Computed values

the gas-phase dissociative ionization e⁻ + Ru(allyl)(cod) → Ru(allyl)⁺ + cod + 2 e⁻, cod: 1,5-cyclooctadiene by r²SCAN-D4//ωB97X-D3(BJ) (remark: not checked against measurements) → thermochemical threshold at 0 K 9.90 eV
gas-phase dissociative ionization e⁻ + TiCl(NMe2) → TiCl + NMe2⁺ + 2 e⁻ by B2GP-PLYP-D3(BJ)//ωB97X-D3(BJ) (remark: not checked against measurements; a ground state's spin is unsure; the ion is taken intact, though it has a lower isomer) → thermochemical threshold at 0 K 12.44 eV
the gas-phase dissociative ionization e⁻ + AlOBr → AlBr + O⁺ + 2 e⁻ by ωB97M-V//ωB97X-D3(BJ) (remark: not checked against measurements) → thermochemical threshold at 0 K 17.99 eV
electron-impact ion-pair formation from gas-phase MoO2H giving MoO2⁺ and H⁻ by PBE0-D3(BJ)//ωB97X-D3(BJ) (remark: not checked against measurements) → thermochemical threshold at 0 K 11.02 eV
electron-impact ion-pair formation from gas-phase IrO2H2 giving IrO2H⁺ and H⁻ by ωB97M-V//ωB97X-D3(BJ) (remark: not checked against measurements) → thermochemical threshold at 0 K 12.03 eV
the gas-phase ion-pair formation e⁻ + CF3SH → CF3⁺ + SH⁻ + e⁻, parent molecule: trifluoromethanethiol by PBE0-D3(BJ)//ωB97X-D3(BJ) (remark: not checked against measurements) → thermochemical threshold at 0 K 10.06 eV
gas-phase ion-pair formation e⁻ + Nb(OMe)3 → Nb(OMe)2⁺ + OCH3⁻ + e⁻ by ωB97M-V//ωB97X-D3(BJ) (remark: not checked against measurements) → thermochemical threshold at 0 K 9.28 eV
dissociative electron attachment to gas-phase Rh(allyl) yielding allyl⁻ and Rh by r²SCAN-D4//ωB97X-D3(BJ) (remark: not checked against measurements; a ground state's spin is unsure; an atom's spin-orbit lowering may be too small) → thermochemical threshold at 0 K 2.65 eV